Calculations on AlAs with DFT (PBEsol) yield a calculated E<sub>g</sub>^dir of 1.655 eV. Experiment gives AlAs (F-43m) a smallest direct gap of 3.02 eV (zincblende, 300 K).
Calculations on La<sub>2</sub>FeAl<sub>3</sub> (R-3m, no. 166) with LDA (VWN) yield a magnetization M of 0.35 Bohr magnetons per atom.